| Formula | System | Method | Remark | Formation energy [eV] |
|---|---|---|---|---|
| InSbSe3 | neutral Sb vacancy in a sheet, 20-atom cell, from the pure elements | DFT (LDA) | doubtful: it includes the strain energy of another functional's geometry | 2.28 |